First-principles data

## AbA CaC AbA CaC AbA BcB-stacked 6-layer MoS2, sites lettered from the bottom, anions in capitals
rev-vdW-DF2 results
remark: not checked against measurements
spacing between the facing atomic planes of layers 1 and 2 (from the bottom): 3.017 Å
spacing between the facing atomic planes of layers 2 and 3 (from the bottom): 3.016 Å
spacing between the facing atomic planes of layers 3 and 4 (from the bottom): 3.015 Å
spacing between the facing atomic planes of layers 4 and 5 (from the bottom): 3.016 Å
spacing between the facing atomic planes of layers 5 and 6 (from the bottom): 3.016 Å

## 6-layer WSe2 with AbA BcB CaC AbA BcB AbA stacking, sites lettered from the bottom, anions in capitals
DFT (LDA) results
remark: not checked against measurements
spacing between the facing atomic planes of layers 1 and 2 (from the bottom): 3.076 Å
spacing between the facing atomic planes of layers 2 and 3 (from the bottom): 3.086 Å
spacing between the facing atomic planes of layers 3 and 4 (from the bottom): 3.088 Å
spacing between the facing atomic planes of layers 4 and 5 (from the bottom): 3.086 Å
spacing between the facing atomic planes of layers 5 and 6 (from the bottom): 3.076 Å

## 3-layer stack of α-In2Se3-type In2S3 (fourfold side down) in AbBcA BaAcB AbBcA stacking, sites lettered from the bottom, anions in capitals
DFT (LDA) results
remark: not checked against measurements; rough, as the gap is nearly or fully closed
spacing between the facing atomic planes of layers 1 and 2 (from the bottom): 2.791 Å
spacing between the facing atomic planes of layers 2 and 3 (from the bottom): 2.789 Å